Relaxed structures from a DFT study of the etch step (*Ge)2(*SiCl)SiCl + Cl(g) → (*Ge)(*SiCl)SiCl2 + *Ge• (Cl• breaking the Si-Ge back bond, from the Si side; Ge in place of two of the site's Si neighbours) on Si(100)-(2×1), with one Cl on each dimer atom

They can include metastable forms and reference structures, such as a clean host or a free molecule. Learned potentials proposed many of the starting structures, and made any amorphous part.

A slab (Cl9Ge2H16Si54, net moment 1 μB), relaxed in r2SCAN+rVV10 with the first 32 atoms held:
81
Lattice="10.8715 0 0 0 10.8715 0 0 0 27.5" pbc="T T F"
H 0.805 0.805 6.004
H 6.24 0.804 6
H 1.913 1.913 6.004
H 7.35 1.914 6
H 3.523 3.523 6.004
H 8.958 3.522 6
H 4.63 4.63 6.004
H 10.068 4.632 6
H 0.804 6.24 6
H 6.241 6.241 6.004
H 1.914 7.35 6
H 7.348 7.348 6.004
H 3.522 8.958 6
H 8.959 8.959 6.004
H 4.632 10.068 6
H 10.066 10.066 6.004
Si 0 0 6.927
Si 5.436 0 6.927
Si 2.718 2.718 6.927
Si 8.154 2.718 6.927
Si 0 5.436 6.927
Si 5.436 5.436 6.927
Si 2.718 8.154 6.927
Si 8.154 8.154 6.927
Si 4.077 1.359 8.286
Si 9.513 1.359 8.286
Si 1.359 4.077 8.286
Si 6.795 4.077 8.286
Si 4.077 6.795 8.286
Si 9.513 6.795 8.286
Si 1.359 9.513 8.286
Si 6.795 9.513 8.286
Si 8.131 0.022 9.645
Si 5.459 2.694 9.645
Si 10.852 2.74 9.644
Si 8.174 5.415 9.643
Si 2.699 5.455 9.645
Si 0.019 8.135 9.641
Si 5.414 8.174 9.645
Si 2.739 10.851 9.643
Si 1.36 1.36 10.925
Si 4.079 4.073 10.925
Si 6.793 6.792 10.925
Si 9.511 9.514 10.924
Si 6.795 1.357 11.083
Si 9.51 4.075 11.075
Si 1.357 6.797 11.069
Si 4.078 9.515 11.077
Si 10.868 0.005 12.246
Si 2.73 2.707 12.246
Si 5.445 5.422 12.246
Si 8.148 8.157 12.245
Si 8.158 2.716 12.484
Si 10.857 5.453 12.463
Si 2.7 8.167 12.466
Si 5.436 10.869 12.486
Si 9.574 1.285 13.735
Si 4.011 1.42 13.736
Si 6.735 4.14 13.732
Si 9.445 6.867 13.719
Si 6.865 9.448 13.733
Si 1.286 9.582 13.72
Ge 1.404 4.012 13.759
Ge 4.139 6.742 13.762
Si 7.67 5.932 14.949
Si 10.372 8.651 14.945
Si 2.222 0.481 14.959
Si 0.493 2.169 14.984
Si 4.955 3.203 14.962
Si 3.242 4.905 15.008
Si 5.983 7.659 14.983
Si 8.662 10.359 14.951
Cl 0.009 2.659 16.917
Cl 5.476 2.678 16.878
Cl 2.723 5.346 16.946
Cl 8.193 5.412 16.867
Cl 0.027 8.137 16.857
Cl 5.495 8.129 16.913
Cl 2.736 10.811 16.868
Cl 8.169 10.854 16.883
Cl 2.758 7.555 19.012

A slab (Cl9Ge2H16Si54, net moment 1 μB), relaxed in r2SCAN+rVV10 with the first 32 atoms held:
81
Lattice="10.8715 0 0 0 10.8715 0 0 0 27.5" pbc="T T F"
H 0.805 0.805 6.004
H 6.24 0.804 6
H 1.913 1.913 6.004
H 7.35 1.914 6
H 3.523 3.523 6.004
H 8.958 3.522 6
H 4.63 4.63 6.004
H 10.068 4.632 6
H 0.804 6.24 6
H 6.241 6.241 6.004
H 1.914 7.35 6
H 7.348 7.348 6.004
H 3.522 8.958 6
H 8.959 8.959 6.004
H 4.632 10.068 6
H 10.066 10.066 6.004
Si 0 0 6.927
Si 5.436 0 6.927
Si 2.718 2.718 6.927
Si 8.154 2.718 6.927
Si 0 5.436 6.927
Si 5.436 5.436 6.927
Si 2.718 8.154 6.927
Si 8.154 8.154 6.927
Si 4.077 1.359 8.286
Si 9.513 1.359 8.286
Si 1.359 4.077 8.286
Si 6.795 4.077 8.286
Si 4.077 6.795 8.286
Si 9.513 6.795 8.286
Si 1.359 9.513 8.286
Si 6.795 9.513 8.286
Si 8.131 0.022 9.644
Si 5.459 2.694 9.643
Si 10.852 2.739 9.643
Si 8.175 5.414 9.642
Si 2.698 5.456 9.644
Si 0.019 8.134 9.64
Si 5.413 8.175 9.643
Si 2.739 10.851 9.643
Si 1.36 1.359 10.925
Si 4.078 4.073 10.924
Si 6.796 6.796 10.922
Si 9.512 9.513 10.924
Si 6.794 1.358 11.082
Si 9.513 4.076 11.076
Si 1.357 6.797 11.07
Si 4.078 9.515 11.077
Si 10.869 0.003 12.245
Si 2.729 2.708 12.245
Si 5.449 5.422 12.238
Si 8.15 8.157 12.246
Si 8.159 2.716 12.476
Si 10.859 5.454 12.462
Si 2.698 8.169 12.463
Si 5.435 10.869 12.482
Si 9.573 1.286 13.729
Si 4.01 1.419 13.732
Si 6.739 4.144 13.723
Si 9.447 6.867 13.721
Si 6.867 9.452 13.733
Si 1.29 9.585 13.726
Ge 1.406 4.011 13.762
Ge 4.148 6.75 13.755
Si 7.669 5.933 14.947
Si 10.372 8.656 14.938
Si 8.662 10.365 14.945
Si 2.218 0.493 14.957
Si 0.481 2.174 14.976
Si 4.97 3.193 14.953
Si 3.254 4.899 14.983
Si 5.985 7.664 14.977
Cl 5.521 2.671 16.855
Cl 10.845 2.672 16.897
Cl 8.183 5.417 16.869
Cl 2.796 5.468 16.921
Cl 0.008 8.146 16.865
Cl 5.5 8.149 16.912
Cl 8.174 10.849 16.882
Cl 2.737 10.855 16.877
Cl 2.789 3.61 19.028

A slab (Cl9Ge2H16Si54, net moment 1 μB), relaxed in r2SCAN+rVV10 with the first 32 atoms held:
81
Lattice="10.8715 0 0 0 10.8715 0 0 0 27.5" pbc="T T F"
H 0.805 0.805 6.004
H 6.24 0.804 6
H 1.913 1.913 6.004
H 7.35 1.914 6
H 3.523 3.523 6.004
H 8.958 3.522 6
H 4.63 4.63 6.004
H 10.068 4.632 6
H 0.804 6.24 6
H 6.241 6.241 6.004
H 7.348 7.348 6.004
H 1.914 7.35 6
H 3.522 8.958 6
H 8.959 8.959 6.004
H 4.632 10.068 6
H 10.066 10.066 6.004
Si 0 0 6.927
Si 5.436 0 6.927
Si 2.718 2.718 6.927
Si 8.154 2.718 6.927
Si 0 5.436 6.927
Si 5.436 5.436 6.927
Si 2.718 8.154 6.927
Si 8.154 8.154 6.927
Si 4.077 1.359 8.286
Si 9.513 1.359 8.286
Si 1.359 4.077 8.286
Si 6.795 4.077 8.286
Si 4.077 6.795 8.286
Si 9.513 6.795 8.286
Si 1.359 9.513 8.286
Si 6.795 9.513 8.286
Si 8.125 0.024 9.644
Si 5.449 2.697 9.642
Si 10.857 2.739 9.649
Si 8.191 5.408 9.645
Si 2.697 5.453 9.647
Si 0.022 8.123 9.634
Si 5.412 8.179 9.641
Si 2.733 10.866 9.642
Si 1.363 1.37 10.946
Si 4.062 4.06 10.933
Si 6.797 6.791 10.905
Si 9.507 9.498 10.9
Si 6.781 1.364 11.08
Si 9.537 4.077 11.094
Si 1.359 6.793 11.077
Si 4.077 9.533 11.065
Si 5.444 5.416 12.215
Si 8.15 8.147 12.229
Si 10.857 10.853 12.219
Si 2.723 2.717 12.3
Si 2.696 8.189 12.442
Si 5.418 0.011 12.491
Si 8.15 2.721 12.464
Si 0.022 5.447 12.509
Si 9.539 1.247 13.679
Si 6.746 4.171 13.702
Ge 4.167 6.775 13.681
Si 9.448 6.865 13.716
Si 6.858 9.445 13.701
Si 1.283 9.588 13.711
Si 4 1.425 13.787
Ge 1.429 4.001 13.867
Si 7.66 5.956 14.939
Si 10.366 8.654 14.92
Si 8.65 10.337 14.925
Si 2.179 0.478 14.988
Si 0.388 2.134 14.969
Si 5.071 3.172 14.995
Si 5.976 7.673 14.953
Si 3.095 4.439 15.582
Cl 2.888 6.275 16.514
Cl 5.964 2.44 16.701
Cl 10.375 2.621 16.767
Cl 2.693 10.636 16.85
Cl 8.125 5.477 16.884
Cl 5.595 8.246 16.888
Cl 10.794 8.164 16.873
Cl 8.217 10.715 16.897
Cl 2.667 3.199 17.201
